First-principles data

BiTe [P-3m1] (+2.4% biaxial strain in the (0001) plane) was studied in LDA, where its energy relative to the unstrained cell equals 8.135 meV/atom and its mean in-plane stress, positive in tension equals 1.607 GPa.

Zr2TiVC4 [Pmmm] (under uniaxial strain of +3% in the [100] direction) was studied in SevenNet-l3i5 (machine-learned potential), where its energy relative to the unstrained cell equals 11.84 meV/atom and its uniaxial stress, positive in tension equals 10.87 GPa.

Within r2SCAN+D3(BJ), B4N3P [R-3m] (+1.5% shear strain between [1-100] and [11-20]) is found to have an energy relative to the unstrained cell of 1.500 meV/atom and a shear stress of 2.881 GPa.

Within PET-OMAD-S (machine-learned potential), Al2NP [P-4m2] (+0.8% equibiaxial strain in (110)) is found to have an energy relative to the unstrained cell of 1.116 meV/atom and a mean in-plane stress, positive in tension of 1.519 GPa.